- In-Ga-Zn oxide (amorphous, 5:1:6 metal atomic ratio), O atom (bonded to 2 In and 1 Zn; to 2 In and 2 Zn without the defect; 2.21 Å from the defect) at an O vacancy holding one H (charge +1; as H on metal; the missing O was bonded to 2 In and 2 Zn; nearest metals Zn at 2.2 Å, In at 2.2 Å, Zn at 2.6 Å, Zn at 2.6 Å and In at 2.7 Å): HSE06 on r²SCAN geometries (remark: such values missed their lab check; a learned potential made the glass) ¹⁷O C_Q 5.05 MHz
- amorphous InGaO_x (In/Ga = 1/1), O atom (bonded to 1 In and 2 Ga; 3.39 Å from the defect) at an O vacancy holding one H (charge -1; as H on metal; the missing O was bonded to 3 In; nearest metals In at 1.7 Å, In at 1.9 Å, In at 2.4 Å, Ga at 3.4 Å and In at 3.4 Å): LAK on r²SCAN geometries (remark: such values missed their lab check; a learned potential made the glass; metals trap two of the electrons, and in HSE06 such forms are almost never as stable as charge +1) ¹⁷O C_Q 5.01 MHz
- amorphous In2O3, O atom (neighbours In at 2.07 Å (which has 5 O), In at 2.17 Å (6 O), In at 2.24 Å (6 O); 2.66 Å from the defect) at an O vacancy (charge +2; the missing O was bonded to 4 In; nearest metals In at 2.1 Å, In at 2.2 Å, In at 2.3 Å, In at 2.7 Å and In at 3.5 Å): HSE06 on r²SCAN geometries (remark: such values missed their lab check; a learned potential made the glass; the structure isn't a minimum in HSE06; includes a lasting rearrangement of the glass) ¹⁷O C_Q 4.60 MHz, η (EFG) 0.70
- amorphous In-Ga-Zn oxide (In:Ga:Zn = 2:1:1), O atom (bonded to 3 In and 1 Zn; 3.63 Å from the defect) at an O vacancy (charge 0; the missing O was bonded to 4 In; nearest metals In at 1.7 Å, In at 1.9 Å, In at 2.4 Å, In at 2.7 Å and In at 3.6 Å): LAK on r²SCAN geometries (remark: such values missed their lab check; a learned potential made the glass) ¹⁷O C_Q -3.60 MHz
- amorphous GaZnO_x (Ga/Zn = 1/2), O atom (bonded to 3 Ga and 1 Zn; 2.57 Å from the defect) at an O vacancy (charge 0; the missing O was bonded to 2 Ga and 1 Zn; nearest metals Ga at 1.5 Å, Ga at 1.6 Å, Zn at 2.0 Å, Zn at 2.7 Å and Zn at 3.6 Å): r²SCAN (remark: such values missed their lab check; a learned potential made the glass) ¹⁷O C_Q -2.99 MHz, η (EFG) 0.55
- InGaZnO4 in a low-density amorphous state at 5.53 g/cm³, O atom (bonded to 2 In and 1 Zn; 3.81 Å from the defect) at an O vacancy holding one H (charge -1; as H on metal; the missing O was bonded to 2 In, 1 Ga and 1 Zn; nearest metals Zn at 1.6 Å, In at 2.0 Å, In at 2.7 Å, Ga at 3.3 Å and Zn at 3.4 Å): r²SCAN (remark: such values missed their lab check; a learned potential made the glass; metals trap two of the electrons, and in HSE06 such forms are almost never as stable as charge +1; includes a lasting rearrangement of the glass) ¹⁷O C_Q 4.38 MHz, η (EFG) 0.48
- amorphous InZnO_x (In/Zn = 1/3), O atom (bonded to 1 In and 3 Zn; 3.37 Å from the defect) at interstitial H (charge -1; as H on metal; nearest metals Zn at 1.7 Å, Zn at 1.7 Å, Zn at 2.9 Å, In at 2.9 Å and Zn at 3.1 Å): HSE06 on r²SCAN geometries (remark: such values missed their lab check; a learned potential made the glass; usually not the lowest form at this charge) ¹⁷O C_Q 2.11 MHz
- amorphous In-Ga-Zn oxide (In:Ga:Zn = 3:2:1), O atom (bonded to 4 In; 3.47 Å from the defect) at interstitial H (charge -1; as H on metal; nearest metals In at 1.9 Å, In at 1.9 Å, Zn at 2.7 Å, In at 3.2 Å and In at 3.3 Å): r²SCAN (remark: such values missed their lab check; a learned potential made the glass; usually not the lowest form at this charge) ¹⁷O C_Q -2.08 MHz, η (EFG) 0.48
- In-Ga-Zn oxide (amorphous, 1:1:4 metal atomic ratio), O atom (bonded to 4 Zn; 3.80 Å from the defect) at an O vacancy holding two H (charge 0; as two H on metals; the missing O was bonded to 1 Ga and 2 Zn; nearest metals Zn at 1.8 Å, Zn at 1.9 Å, Ga at 2.4 Å, Zn at 3.3 Å and Ga at 3.3 Å): LAK on r²SCAN geometries (remark: such values missed their lab check; a learned potential made the glass; the sign means little, as η is near 1) ¹⁷O C_Q -2.42 MHz
- In-Ga-Zn oxide (amorphous, 2:1:3 metal atomic ratio), O atom (bonded to 2 In and 2 Zn at 2.06 to 2.37 Å), defect-free, quenched sample 2: HSE06 on r²SCAN geometries (remark: such values missed their lab check; a learned potential made the glass) ¹⁷O C_Q 2.89 MHz
- amorphous In-Ga-Zn oxide (In:Ga:Zn = 4:2:3), O atom (of a hydroxyl; neighbours Zn at 2.02 Å (which has 4 O), In at 2.29 Å (6 O), Zn at 2.32 Å (5 O); H at 0.970 Å; 0.97 Å from the defect) at interstitial H (charge +1; as a hydroxyl; nearest metals Zn at 2.3 Å, Zn at 2.6 Å, Zn at 2.7 Å, In at 2.8 Å and In at 2.8 Å): LAK on r²SCAN geometries (remark: such values missed their lab check; a learned potential made the glass) ¹⁷O C_Q -6.68 MHz, η (EFG) 0.66
- amorphous In-Ga-Zn oxide (In:Ga:Zn = 2:2:1), O atom (bonded to 1 In, 1 Ga and 1 Zn; 2.97 Å from the defect) at interstitial H (charge -1; as H on metal; nearest metals Zn at 1.6 Å, In at 1.9 Å, In at 3.0 Å, Zn at 3.3 Å and Zn at 3.3 Å): r²SCAN (remark: such values missed their lab check; a learned potential made the glass; usually not the lowest form at this charge; includes a lasting rearrangement of the glass) ¹⁷O C_Q 3.88 MHz, η (EFG) 0.58